Calculated properties

Crystal	System	Theory	Result
polar orthorhombic (Pca21) Hf0.5Zr0.5O2 with Ba on 6.25% of the cation sites and compensating vacancies on 3.12% of the O sites	(001) film at -2% biaxial strain, one quasi-random Hf15Zr15Ba2O62 cell	r2SCAN+rVV10	mean Born effective charge of Ba 2.87 e; mean Born effective charge of Hf 5.21 e; mean Born effective charge of Zr 5.28 e; mean Born effective charge of O -2.63 e
polar orthorhombic (Pca21) HfO2 with Ba on 3.12% of the cation sites and compensating vacancies on 1.56% of the O sites	(001) film at +2% biaxial strain, one quasi-random Hf31BaO63 cell	r2SCAN+rVV10	mean Born effective charge of Ba 2.84 e; mean Born effective charge of Hf 5.18 e; mean Born effective charge of O -2.59 e